Computed values

Compound  Space group  System  Functional  Average lateral strain [%]
D019 Ti3In  P63/mmc, No. 194  +1% uniaxial strain along [1-100]  r2SCAN  -0.309